First-principles data

compound & system & functional & remark & result \\
\hline
CH3CHCHC* dissociation to CH2CHCHC* and H* on Mo/Si-terminated t-MoSi2(110) & - & harmonic transition-state theory on RPBE//rev-vdW-DF2 & - & log10 of the forward rate coefficient in s⁻¹ at 200 °C 0.6; log10 of the forward rate coefficient in s⁻¹ at 300 °C 2.7; log10 of the forward rate coefficient in s⁻¹ at 400 °C 4.2; lg(k_rev/s⁻¹) at 300 °C, site-normalised, unit coverages 7.4 \\
surface reaction IrF6(ads) + Si(ads) → IrF5(ads) + SiF(ads) on Ir(100) & - & harmonic transition-state theory on r2SCAN+rVV10//rev-vdW-DF2 & the same calculation in rev-vdW-DF2 missed its lab check on barriers; the path may rise further; only an estimate, as no saddle converged & base-10 logarithm of the per-site forward rate constant in s⁻¹ at 200 °C and unit coverages 11.0; base-10 logarithm of the per-site forward rate constant in s⁻¹ at 300 °C and unit coverages 11.2; base-10 logarithm of the per-site forward rate constant in s⁻¹ at 400 °C and unit coverages 11.3; lg(k_rev/s⁻¹) at 300 °C, site-normalised, unit coverages -18.3 \\
dissociation of adsorbed MoOI3 into MoOI2* and I* on Si-terminated Mo5Si3(110) & - & harmonic transition-state theory on RPBE//rev-vdW-DF2 & the barrier may be too low, as DFT didn't follow the whole path & log10 of the forward rate coefficient in s⁻¹ at 200 °C 10.0; log10 of the forward rate coefficient in s⁻¹ at 300 °C 10.4; log10 of the forward rate coefficient in s⁻¹ at 400 °C 10.8; lg(k_rev/s⁻¹) at 300 °C, site-normalised, unit coverages 3.0 \\
SiICH3* → CH3* + SiI* on Si/Ti-terminated Ti5Si3(0001) & - & harmonic transition-state theory on optB88-vdW//rev-vdW-DF2 & the same calculation in rev-vdW-DF2 missed its lab check on barriers; the program warned about an electronic state; the saddle has no imaginary mode on a rigid slab & log10 of the forward rate coefficient in s⁻¹ at 200 °C 1.1; log10 of the forward rate coefficient in s⁻¹ at 300 °C 3.4; log10 of the forward rate coefficient in s⁻¹ at 400 °C 4.9; lg(k_rev/s⁻¹) at 300 °C, site-normalised, unit coverages 1.2 \\
Langmuir–Hinshelwood step MoO2Br2* + B* → MoO2Br* + BBr* on the (110) surface of Mo precovered with 23.2 B per nm² & supercell area of 1.12 nm² & harmonic transition-state theory on r2SCAN+rVV10//rev-vdW-DF2 & the same calculation in rev-vdW-DF2 missed its lab check on clean surfaces' barriers; a ligand has nearly left the adsorbed molecule; may be too fast, as any rise to the separated fragments isn't counted & base-10 logarithm of the per-site forward rate constant in s⁻¹ at 200 °C and unit coverages 2.8; base-10 logarithm of the per-site forward rate constant in s⁻¹ at 300 °C and unit coverages 4.5; base-10 logarithm of the per-site forward rate constant in s⁻¹ at 400 °C and unit coverages 5.7 \\
elementary step CO* → C* + O* on a NiSi(111) slab exposing both Ni and Si and precovered with 8.6 CO/nm² & supercell area of 1.16 nm² & harmonic transition-state theory on optB88-vdW//rev-vdW-DF2 & the same calculation in rev-vdW-DF2 missed its lab check on clean surfaces' barriers; the layer rearranges into a higher form than its reference, and a lower one may exist; the barrier may be far too high, as the path may not begin at the reactant's lowest pose; the surface itself rearranges & log10 of the forward rate coefficient in s⁻¹ at 200 °C -1.8; log10 of the forward rate coefficient in s⁻¹ at 300 °C 0.7; log10 of the forward rate coefficient in s⁻¹ at 400 °C 2.5 \\
adsorbed CH3I → adsorbed CH3 + adsorbed I on θ-CuAl2(101) with Al/Cu termination & - & harmonic transition-state theory on optB88-vdW//rev-vdW-DF2 & the same calculation in rev-vdW-DF2 missed its lab check on barriers & log10 of the forward rate coefficient in s⁻¹ at 200 °C 6.1; log10 of the forward rate coefficient in s⁻¹ at 300 °C 7.2; log10 of the forward rate coefficient in s⁻¹ at 400 °C 8.0; lg(k_rev/s⁻¹) at 300 °C, site-normalised, unit coverages -7.5; log10 of the fraction of gas-phase collisions with the surface that lead to reaction at 300 °C -3.7 \\
the reaction Rh(EtCp)(cod)* → Rh(cod)* + (EtCp)* on Rh(211) precovered with 7.9 NH per nm² & 1.78 nm² cell, cod: 1,5-cyclooctadiene & harmonic transition-state theory on optB88-vdW//rev-vdW-DF2 & the same calculation in rev-vdW-DF2 missed its lab check on clean surfaces' barriers; only an estimate, as no saddle converged; may be too fast, as any rise to the separated fragments isn't counted & log10 of the forward rate coefficient in s⁻¹ at 200 °C 1.1; log10 of the forward rate coefficient in s⁻¹ at 300 °C 3.0; log10 of the forward rate coefficient in s⁻¹ at 400 °C 4.4 \\
surface reaction Al(CH3CH(CH2)CH3)3Cl(ads) → Al(CH3CH(CH2)CH3)3(ads) + Cl(ads) on RuAl(110) with mixed Al/Ru termination & - & harmonic transition-state theory on rev-vdW-DF2 & this method missed its lab check on barriers; the barrier may be too low, as DFT didn't follow the whole path & log10 of the forward rate coefficient in s⁻¹ at 200 °C 8.3; log10 of the forward rate coefficient in s⁻¹ at 300 °C 9.2; log10 of the forward rate coefficient in s⁻¹ at 400 °C 9.7; lg(k_rev/s⁻¹) at 300 °C, site-normalised, unit coverages 1.3 \\
the reaction NH2* + O* → NH* + OH* on Sc/Si-terminated ScSi(010) (axes c < a < b) & - & harmonic transition-state theory on RPBE//rev-vdW-DF2 & - & base-10 logarithm of the per-site forward rate constant in s⁻¹ at 200 °C and unit coverages 1.0; base-10 logarithm of the per-site forward rate constant in s⁻¹ at 300 °C and unit coverages 3.1; base-10 logarithm of the per-site forward rate constant in s⁻¹ at 400 °C and unit coverages 4.5; lg(k_rev/s⁻¹) at 300 °C, site-normalised, unit coverages 10.1 \\
reaction RhCl(CO)2* → RhCl(CO)* + CO* on Al/Rh-terminated RhAl(110) precovered with 5.9 CH3 per nm² & supercell area of 1.01 nm² & harmonic transition-state theory on r2SCAN+rVV10//rev-vdW-DF2 & the same calculation in rev-vdW-DF2 missed its lab check on clean surfaces' barriers; it may split as it lands; may be too fast, as any rise to the separated fragments isn't counted & log10 of the forward rate coefficient in s⁻¹ at 200 °C 11.5; log10 of the forward rate coefficient in s⁻¹ at 300 °C 11.7; log10 of the forward rate coefficient in s⁻¹ at 400 °C 11.8 \\
the reaction SiH3N(CH3)2* → N(CH3)2* + SiH3* on Si-terminated Mo3Si(110) precovered with 17.7 Mo per nm² & 1.35 nm² cell & harmonic transition-state theory on rev-vdW-DF2 & this method missed its lab check on clean surfaces' barriers; it may split as it lands; may be too fast, as any rise to the separated fragments isn't counted; further bonds break past the saddle & log10 of the forward rate coefficient in s⁻¹ at 200 °C 12.4; log10 of the forward rate coefficient in s⁻¹ at 300 °C 12.7; log10 of the forward rate coefficient in s⁻¹ at 400 °C 12.8 \\
reaction Ru(C2H5)Cp(CO)2* + O* → Ru(cyclo[CCHCHCHCH])(C2H5)(CO)2* + OH* on Ru(10-11) & - & harmonic transition-state theory on RPBE//rev-vdW-DF2 & - & base-10 logarithm of the per-site forward rate constant in s⁻¹ at 200 °C and unit coverages 3.1; base-10 logarithm of the per-site forward rate constant in s⁻¹ at 300 °C and unit coverages 4.9; base-10 logarithm of the per-site forward rate constant in s⁻¹ at 400 °C and unit coverages 6.2 \\
Zr(CH3C(CH2)CH3)I3* -> ZrI3* + CH3C(CH2)CH3* on D023-ZrAl3(110), Al terminated & - & harmonic transition-state theory on RPBE//rev-vdW-DF2 & only an estimate, as no saddle converged & log10 of the forward rate coefficient in s⁻¹ at 200 °C 9.3; log10 of the forward rate coefficient in s⁻¹ at 300 °C 10.3; log10 of the forward rate coefficient in s⁻¹ at 400 °C 11.0; lg(k_rev/s⁻¹) at 300 °C, site-normalised, unit coverages 8.6 \\
the reaction RhCl3* → RhCl2* + Cl* on Si-terminated MnP-type RhSi(011) (axes b < a < c) precovered with 7.6 CH3 per nm² & 1.58 nm² cell & harmonic transition-state theory on rev-vdW-DF2 & this method missed its lab check on clean surfaces' barriers; the layer rearranges into a higher form than its reference, and a lower one may exist; the search may have missed a lower arrangement of the layer; may be too fast, as any rise to the separated fragments isn't counted & log10 of the forward rate coefficient in s⁻¹ at 200 °C 8.9; log10 of the forward rate coefficient in s⁻¹ at 300 °C 9.5; log10 of the forward rate coefficient in s⁻¹ at 400 °C 9.9; common logarithm of the reaction probability per surface collision from the gas phase at 300 °C, layer blocking not included 0.0 \\
TiF4* + Al* → TiF3* + AlF* on Al-terminated Al3Ti(110) with an Al precoverage of 17.1 per nm² & supercell area of 1.4 nm² & harmonic transition-state theory on r2SCAN+rVV10//rev-vdW-DF2 & the same calculation in rev-vdW-DF2 missed its lab check on clean surfaces' barriers; the surface itself rearranges; the layer rearranges into a higher form than its reference, and a lower one may exist; a structure isn't fully relaxed; the barrier may be too low, as DFT didn't follow the whole path; DFT didn't follow the whole path; may be too fast, as any rise to the separated fragments isn't counted & base-10 logarithm of the per-site forward rate constant in s⁻¹ at 200 °C and unit coverages 11.4; base-10 logarithm of the per-site forward rate constant in s⁻¹ at 300 °C and unit coverages 11.6; base-10 logarithm of the per-site forward rate constant in s⁻¹ at 400 °C and unit coverages 11.7 \\